Compound & Space group & Theory & Result \\
\hline
Co$_{15}$Ga$_{2}$Nd$_{2}$ & R$\bar{3}$m, rhombohedral & r2SCAN & electron occupation of the 5d subshell per neodymium atom 2.6; neodymium 5d band centre (filled states only, Fermi level at zero) -2.69 eV; electron occupation of the 3d subshell per cobalt atom 7.8; cobalt 3d band centre (filled states only, Fermi level at zero) -2.62 eV; electron occupation of the 4s subshell per gallium atom 1.3; gallium 4s band centre (filled states only, Fermi level at zero) -7.47 eV \\
H$_{3}$Nb$_{4}$S$_{8}$ & P$\bar{6}$m2, hexagonal & HSE06 & calculated smallest direct gap 0.74 eV \\